Formula  System  Theory  Remark  Result
Mo(NMe2)4 adsorbed on amorphous SiO2 with 4.1 F per nm²  coverage 0.69 per nm², intact  r²SCAN+rVV10  not checked against measurements; one small patch, and a learned potential made the glass; the surface is metastable, as it has a lower form; at best metastable, as a reacted form is lower in r2SCAN+rVV10  adsorption energy, defined as E(adsorbate/surface) − E(surface) − E(free adsorbate) -0.82 eV
SiMe2(NMe2)2 adsorbed on bare α-Al2O3(0001)  molecular adsorption, coverage 0.73 nm⁻²  r²SCAN+rVV10  not checked against measurements; at best metastable, as a reacted form is lower in r2SCAN+rVV10  adsorption energy, defined as E(adsorbate/surface) − E(surface) − E(free adsorbate) -2.51 eV
CF<sub>2</sub> on the fully Si–Cl terminated Si(111) surface  molecular adsorption, coverage 0.87 nm⁻²  HSE06-D3//r²SCAN+rVV10  not checked against measurements; at best metastable, as a reacted form is lower in r2SCAN+rVV10  adsorption energy, defined as E(adsorbate/surface) − E(surface) − E(free adsorbate) -0.11 eV
SiCl<sub>4</sub> at the β-Si<sub>3</sub>N<sub>4</sub>(0001) surface with F and NH densities of 6.0 and 6.0 per nm²  molecular adsorption, coverage 0.67 nm⁻²  RPA+rSE@PBEsol//r²SCAN+rVV10  not checked against measurements  adsorption energy, defined as E(adsorbate/surface) − E(surface) − E(free adsorbate) -0.35 eV
adsorbed MoOCl<sub>4</sub> on the hydroxylated (-111) surface of monoclinic HfO<sub>2</sub>, with 2.3 terminal and 2.3 bridging OH groups per nm²  molecular adsorption, coverage 0.76 nm⁻²  HSE06-D3//r²SCAN+rVV10  not checked against measurements; partly dissociated, with a bond stretched by over 18%; a bond of the surface opens  adsorption energy, defined as E(adsorbate/surface) − E(surface) − E(free adsorbate) -2.84 eV
HCOOH on Ru(0001) precovered with 1.3 ethylbenzene molecules per nm²  1.59 nm² cell, PhEt: ethylbenzene  rev-vdW-DF2  this method missed its lab check on clean surfaces  energy of adsorption (negative = exothermic) -0.73 eV